Computed values

According to r²SCAN0, rhombohedral Li₄PCl [#166] (+1% equibiaxial strain in (0001)) has a calculated direct band gap of 2.401 eV.

According to r²SCAN, BaTe2 [I4/mcm] (+2% biaxial strain in the (001) plane, other dimensions held) has a harmonic mean of the directional hole effective masses of 0.434 mₑ, an energy relative to the unstrained structure of 7.081 meV per atom and an avg. in-plane stress (+ = tension) of 1.450 GPa.

According to r²SCAN, cubic MgGa₃ [#221] (remark: without LO-TO splitting) has a highest phonon wavenumber at q = 0 (without LO–TO splitting) of 231 1/cm.

According to SCAN, Hf5SiN8 [F-43m] has a harmonic mean of the directional hole effective masses of 0.709 mₑ.

At the CHGNet 0.3.0+D3(BJ) (machine-learned potential) level, cubic perovskite cesium lead fluoride (uniaxial strain ε = -0.5% along [001]) (remark: without LO-TO splitting) shows a highest phonon wavenumber at q = 0 (without LO–TO splitting) of 205 1/cm.

At the PET-OMat-S (machine-learned potential) level, PbSnSeTe [P4/mmm] (+1% uniaxial strain along [110]) shows an energy relative to the unstrained structure of 0.951 meV per atom and a uniaxial stress (tension positive) of 0.943 GPa.

At the r²SCAN+D3(BJ) level, monoclinic W₃NbSe₃Te₅ [#6] shows an average Nb-site bond length (8 nearest neighbors) of 2.792 Å.

According to PBEsol, CaBe2Ge2-type SrPt₂As₂ (+1.5% equibiaxial strain in (001)) has a DOS within ~0.2 eV of EF of 0.601 states/eV per atom, an energy relative to the unstrained structure of 3.256 meV per atom and an avg. in-plane stress (+ = tension) of 1.571 GPa.

According to LDA, Na2O [Fm-3m] (+1.5% shear strain between [001] and [110]) (remark: doubtful) has a harmonic mean of the directional hole effective masses of 1.503 mₑ.

At the PBEsol level, La2MnSnO6 [C2/m] (+2% uniaxial strain along [100]) shows a volume per atom of 13.4 Å³ per atom.

At the PBE level, Ca2PbCl6 [P-3m1] shows an incompressibility of 38 GPa.

According to PBE, trigonal Ti₂VCN₂ [#164] (uniaxial strain ε = -1.6% along [0001]) (remark: doubtful) has a lattice parameter a of 3.006 Å, a c lattice constant of 7.207 Å, a density of 5.497 g/cm3, a nearest-neighbor distance averaged over all atoms of 2.103 Å, a shortest Ti nearest-neighbour distance of 2.123 Å and a largest Ti–ligand distance in the first coordination shell of 2.129 Å.